Computed values

SnCu2Sb [P-6m2] by r2SCAN meta-GGA => formation energy per atom 0.0 eV atom⁻¹
InGa3P4 [P-4m2] by LAK => formation energy per atom -0.5 eV atom⁻¹
RuAgCu2 [I-4m2] by GGA-PBEsol => formation energy per atom 0.5 eV atom⁻¹
Ag3Pt [Pm-3m] by GGA-PBEsol => formation energy per atom 0.0 eV atom⁻¹
ordered Ga0.5Al0.5Sb [I-42d] by DFT-LDA (remark: doubtful: it includes the strain energy of another functional's geometry) => formation energy per atom -0.1 eV atom⁻¹
NbMo [Pm-3m] by r2SCAN meta-GGA => formation energy per atom -0.1 eV atom⁻¹
LaPd2 [P6/mmm] by GGA-PBE => formation energy per atom -0.7 eV atom⁻¹
CsCl-type CaTl by GGA-PBEsol => formation energy per atom -0.5 eV atom⁻¹; vs experimental value: formation enthalpy = -163.2 kJ/mol
BeZnS2 [P-4m2] by DFT-LDA => formation energy per atom -1.0 eV atom⁻¹
TaSiC2 [P-4m2] by revPBE (remark: doubtful: it includes the strain energy of another functional's geometry) => formation energy per atom 0.2 eV atom⁻¹
HfWAlC [P-6m2] by r2SCAN meta-GGA => formation energy per atom -0.4 eV atom⁻¹
MgZn2O3 [I4/mmm] by GGA-PBEsol => formation energy per atom -1.9 eV atom⁻¹
NiAgCu2 [P4/mmm] by GGA-PBEsol => formation energy per atom 0.1 eV atom⁻¹
dolomite (CaMgC2O6) by GGA-PBEsol => formation energy per atom -2.3 eV atom⁻¹; vs experimental value: formation enthalpy = -556 kcal/mol (298 K)
Mg4AgPd3Sb4 [P-43m] by GGA-PBEsol => formation energy per atom -0.5 eV atom⁻¹
Ta2ZrC3 [I4/mmm] by rSCAN => formation energy per atom -0.9 eV atom⁻¹
Ti2TaC3 [P-3m1] by optB86b-vdW => formation energy per atom -0.9 eV atom⁻¹
ordered Ti0.25Zr0.75N [P4/mmm] by GGA-PBEsol => formation energy per atom -1.9 eV atom⁻¹
AlN by SevenNet-0 (machine-learned potential) => formation energy per atom -1.5 eV atom⁻¹; vs experimental value: formation enthalpy = -76.1 kcal/mol (298 K, dissociation pressure)
ZrPtGe [F-43m] by PW91 => formation energy per atom -1.0 eV atom⁻¹
AgSbTe2 [R-3m] by GGA-PBEsol => formation energy per atom -0.1 eV atom⁻¹; vs experimental value: AgSbTe2 (Fm-3m): formation enthalpy = -44.5 kJ/mol (298 K, EMF)
half-Heusler ZrCoBi by DFT-LDA => formation energy per atom -0.5 eV atom⁻¹
RuIr [P4/mmm] by DFT-LDA => formation energy per atom 0.0 eV atom⁻¹
GaAl2P2Sb [P3m1] by DFT-LDA (remark: doubtful: it includes the strain energy of another functional's geometry) => formation energy per atom -0.4 eV atom⁻¹